A hydrogen interstitial paired with a gallium-for-aluminum substitution (H_i–Ga_Al) in 2H-AlN (charge -1, Cs symmetry, atom: the defect's H, with 3 Al as neighbours) was studied in r²SCAN, where its on-site force constant (stiffest axis, with all other atoms held) equals 10.5 eV/Å², its on-site force constant (middle axis, with all other atoms held) equals 10.5 eV/Å², its on-site force constant (softest axis, with all other atoms held) equals 6.83 eV/Å² and its harmonic zero-point energy with H less that with D equals 85 meV.
Within r²SCAN, Si on In's site next to interstitial H in CuAu-I ordered InGaAs2 in P-4m2 (In and Ga in alternate (001) planes (the real alloy is mostly random), charge 0, Cs symmetry, atom: the defect's H, with 1 Si as neighbours) is found to have an on-site force constant (stiffest axis, with all other atoms held) of 13.5 eV/Å², an on-site force constant (middle axis, with all other atoms held) of 2.92 eV/Å², an on-site force constant (softest axis, with all other atoms held) of 2.44 eV/Å² and a harmonic zero-point energy with H less that with D of 65 meV.
Within r²SCAN, a silicon-for-yttrium substitution paired with a nitrogen-for-oxygen substitution (SiY–NO) in bixbyite Y2O3 (charge +1, C1 symmetry, atom: the defect's Si, with 3 O and 1 N as neighbours) is found to have an on-site force constant (stiffest axis, with all other atoms held) of 35.0 eV/Å², an on-site force constant (middle axis, with all other atoms held) of 32.0 eV/Å² and an on-site force constant (softest axis, with all other atoms held) of 29.1 eV/Å².
A phosphorus-for-silicon substitution paired with carbon on the silicon site (PSi–CSi) in 3C-SiC (3C polytype, charge +1, Cs symmetry, atom: the defect's P, with 4 C as neighbours) was studied in r²SCAN, where its on-site force constant (stiffest axis, with all other atoms held) equals 30.9 eV/Å², its on-site force constant (middle axis, with all other atoms held) equals 29.8 eV/Å² and its on-site force constant (softest axis, with all other atoms held) equals 26.3 eV/Å².